DFT results

Nd3ZnO (Cmcm) by r2SCAN meta-GGA => energy of formation -1.4 eV per atom
A15 OsMo3 (Pm-3n, no. 223) by r2SCAN meta-GGA => energy of formation 0.0 eV per atom
IrSi2 (Fm-3m) by r2SCAN meta-GGA => energy of formation -0.5 eV per atom
NiB (Cmcm) by r2SCAN meta-GGA => energy of formation -0.2 eV per atom [expt.: formation enthalpy -46.4 kJ/mol, or -0.24 eV/atom (orthorhombic, 298 K)]
Pt2Te (P63/mmc) by r²SCAN+rVV10 => energy of formation -0.2 eV per atom
CrAl2Li2SbO8 (Cm, no. 8) by r²SCAN+U => energy of formation -2.6 eV per atom
Cu2InAlO4 (P-3m1) by r2SCAN meta-GGA => energy of formation -1.7 eV per atom
Ti8N7 (Fm-3m) by r2SCAN meta-GGA => energy of formation -1.9 eV per atom
ZrHf2O (Cc, no. 9) by r2SCAN meta-GGA => energy of formation -1.5 eV per atom
AuRh2Zr (P4/mmm, no. 123) by DFT (PBEsol) => energy of formation -0.7 eV per atom
SnGa3Sc4 (Imm2, no. 44) by r2SCAN meta-GGA => energy of formation -0.7 eV per atom
CaIn5O8 (F-43m) by r2SCAN meta-GGA => energy of formation -2.0 eV per atom